At the DFT-PBE level, the (010) surface of Ga5P4As [Cm] (3.9 Å film) shows an ionization potential of 5.5 eV.